Computed values

Q: What does r²SCAN give for a Zn atom (bonded to 4 O; 2.78 Å from the defect) at an O vacancy holding two H (charge 0; as two H on metals; the missing O was bonded to 2 In, 1 Ga and 1 Zn; nearest metals Ga at 1.7 Å, Zn at 2.0 Å, In at 2.2 Å, In at 2.6 Å and Zn at 3.3 Å) in a-InGaZnO4 cooled at a rate of 3 × 10¹² K/s (remark: not checked against measurements; a learned potential made the glass; with the core hole its sign may differ)?
A: The Zn 1s binding energy shift in the initial-state approximation, relative to the Zn mean in the pristine film is 0.23 eV and the initial-state Zn 1s core-level shift (CLS) from the same atom's binding energy in the pristine structure is 0.13 eV.